crystal  symmetry  case  functional  remark  result
tetragonal Be3CoFeZn3  P-4m2, #115  -  PBE  -  magnetic moment 0.26 μB per atom
HfNbSSeTe2  -  arsenic dopant on a selenium site in a sheet, sublattice concentration 1/6  PBEsol  -  work function 4.81 eV
matlockite-type BaClF  P4/nmm, #129  -  PBE+D3  -  electron effective mass 0.56 electron masses
hexagonal B2Ir3Th  P6/mmm, #191  palladium dopant on an iridium site, sublattice concentration 1/18  MACE-MPA-0 (machine-learned potential)  -  substitution energy 0.64 eV
TaNiAl2  I-4m2  -  PBE  -  lattice constant a 3.809 Å; lattice constant c 8.172 Å; density 8.226 g/cm³; mean distance to the nearest neighbour 2.693 Å; shortest distance between two atoms 2.693 Å
rhombohedral nickel trialuminide (NiAl3)  R-3m, #166  (11-20) facet, 7.2 Å thick film  PBE  -  surface energy 1.25 J/m²
rhombohedral NbSTe  R3m, #160  -  PBE+D3(BJ)  -  density of states within about 0.2 eV of the Fermi level 1.045 states/eV per atom; mean Fermi velocity 2.088 10⁵ m/s
monoclinic Bi2Na2S3Te  Cm, #8  (010) facet, 8.3 Å thick film  PBE  -  ionization energy 4.83 eV
monoclinic Hf3Se8Zr  P2/m, #10  2D form, 1 monolayer  rev-vdW-DF2  -  ionization energy 5.79 eV
W6C5  C2/m  -  PET-OMat-S (machine-learned potential)  -  lowest optical phonon at the zone centre (negative if imaginary) 96.17 cm⁻¹
tetragonal zinc antimonate (ZnSb2O6)  P42/mnm, #136  (001) facet, 4.7 Å thick film  PBEsol  -  ionization energy 7.09 eV
O4RuW  -  (100)-oriented slab, ~10 Å thick ({110} of the parent tetragonal lattice), outermost O replaced by S  PBE  -  mean distance to the nearest neighbour 1.982 Å; height between the outermost atoms 10.79 Å; distance from a replaced site to the nearest atom of the rest of the film 2.220 Å
orthorhombic NbO5Ta  Immm, #71  -  r²SCAN  -  theoretical widest gap near the Fermi level 2.302 eV; theoretical gap between filled and empty levels 2.302 eV
rutile tin(IV) oxide  -  (100) facet, 11.9 Å thick film  PBEsol  -  mean distance to the nearest neighbour 2.045 Å; distance between the film's outermost nuclei 11.70 Å; shortest distance between two atoms 2.013 Å
Zn2SSe  R3m  Bi substituting for S (site 2 of 2), 1 in 8  AM05  doubtful: it includes the strain energy of another functional's geometry  substitution energy 3.58 eV
rhombohedral GST-124 (GeSb2Te4)  R3m, #160  2D form, 1 monolayer  r²SCAN  doubtful  ionization energy 4.62 eV